Calculated properties

Formula, Symmetry, Functional, Refractive index n for 589 nm light polarised at 37° to the c axis, "n (λ = 589 nm, E at 29° to a)", Refractive index at 589 nm in a direction 35° from the b axis
RaLaZnRuO6, Cm, r2SCAN shifted to the HSE06 gap, 2.54, 2.55, 2.59